{"compound": "monoclinic ZrO₂", "space_group": "P2₁/c, monoclinic", "system": "V_O, O site, CN = 4, charge state q = +2", "method": "HSE06 (partly with r²SCAN force constants) + T-matrix", "remark": "not checked against measurements; the defect's scattering is probably a little low; a charged defect's resonance can depend on the cell's size; the host's anharmonic force constants fit less well than usual; a lower structure may have been missed; this charge state may not be the stable one", "lowest resonant phonon-scattering frequency (sharp or broad, from the scattering phase shifts) [THz]": 5.7}
{"compound": "a shorted capacitor of polar (Pca21) Hf0.5Zr0.5O2 (111) between Pt(111) electrodes", "system": "6 cation planes thick, ordered alloy, fcc Pt strained to fit the film, abrupt single-domain model, polarization counted from cubic fluorite, with 1/2 O added and 1/2 H added for each outermost cation at its top interface, at the bottom electrode", "method": "PBEsol on r²SCAN+rVV10 geometries", "remark": "the same calculation in r2SCAN+rVV10 missed its lab check; an electrode reconstructed; includes any change in the interface's bonding", "change in the electron barrier on polarization switching (pointing away from the electrode minus toward it) [eV]": 0.13}
{"compound": "amorphous Ga-Zn oxide (Ga:Zn = 1:2)", "system": "O atom (neighbours Ga at 1.83 Å (which has 3 O), Ga at 1.91 Å (5 O), Zn at 1.98 Å (4 O); 2.83 Å from the defect) at an O vacancy (charge +1; the missing O was bonded to 3 Ga and 1 Zn; nearest metals Ga at 1.7 Å, Ga at 1.9 Å, Ga at 2.3 Å, Zn at 2.4 Å and Ga at 3.1 Å)", "method": "LAK on r²SCAN geometries", "remark": "a learned potential made the glass; this form is never the stable one in HSE06", "net s spin on the atom (in its PAW sphere) [electrons]": 0.005, "net p spin on the atom (in its PAW sphere) [electrons]": 0.051}
{"compound": "Mo₂C", "space_group": "Pbcn, orthorhombic", "system": "bound F–vacancy pair, with the vacancy on the C site,", "method": "RPBE on rescaled r²SCAN geometries", "remark": "not checked against measurements", "log10 of the vacancies per host atom needed to trap half of the F (100 °C)": -9.3, "log10 of the vacancies per host atom needed to trap half of the F (400 °C)": -5.0, "log10 of the vacancies per host atom needed to trap half of the F (800 °C)": -3.0}